Simulation summary

SOGGA predicts that V3Al (Pm-3n) has a density of electronic states g(E) within roughly 0.4 eV on either side of the Fermi level of 1.507 states/eV per atom. r2SCAN+D3(BJ)-ATM gives orthorhombic HfVMo14 (Cmmm, #65) a density of electronic states g(E) within roughly 0.4 eV on either side of the Fermi level of 0.529 states/eV per atom. r²SCAN gives neutral interstitial O (O(i)) in tetragonal MgPd14In (P4/mmm, #123) (32-atom cell) a density of electronic states g(E) within roughly 0.4 eV on either side of the Fermi level of 1.117 states/eV per atom. HSE predicts that Zr substituting for Ta (site 1 of 3) in Ta7Nb (I4/mmm) (14.3% Zr) has a density of electronic states g(E) within roughly 0.4 eV on either side of the Fermi level of 1.156 states/eV per atom. r²SCAN predicts that the neutral Rh vacancy (VRh) in tetragonal ScRhCu2 (P4/mmm, #123) (32-atom cell) has a density of electronic states g(E) within roughly 0.4 eV on either side of the Fermi level of 0.337 states/eV per atom. LDA gives the neutral O vacancy (VO) in orthorhombic Zr4CO (Pnc2, #30) (24-atom cell) a density of electronic states g(E) within roughly 0.4 eV on either side of the Fermi level of 0.814 states/eV per atom. WC gives a Cd dopant on an In site (CdIn) in cubic Y3InO (Pm-3m, #221) (1 in 8) a density of electronic states g(E) within roughly 0.4 eV on either side of the Fermi level of 0.556 states/eV per atom. HSE predicts that an Ag dopant on a Pt site (AgPt) in tetragonal LaPt4Au8 (I4/mmm, #139) (25% Ag) has a density of electronic states g(E) within roughly 0.4 eV on either side of the Fermi level of 0.254 states/eV per atom. MS-PBEl predicts that a Bi dopant on a Sb site (BiSb) in hexagonal Zr5Sb3Se (P6_3/mcm, #193) (1 in 12) has a density of electronic states g(E) within roughly 0.4 eV on either side of the Fermi level of 0.577 states/eV per atom. vdW-DF3-opt1 gives the neutral W vacancy (VW) (site 2 of 2) in hexagonal NbW3S6Se2 (P-6m2, #187) (36-atom cell) a density of electronic states g(E) within roughly 0.4 eV on either side of the Fermi level of 0.289 states/eV per atom. GGA-PBEsol predicts that a Ni dopant on a Co site (NiCo) in tetragonal W2IrCo (P4/mmm, #123) (1 in 8) has a density of electronic states g(E) within roughly 0.4 eV on either side of the Fermi level of 0.578 states/eV per atom. GGA-PBEsol predicts that tetragonal Ta8Al (I4/mmm, #139) has a density of electronic states g(E) within roughly 0.4 eV on either side of the Fermi level of 0.985 states/eV per atom.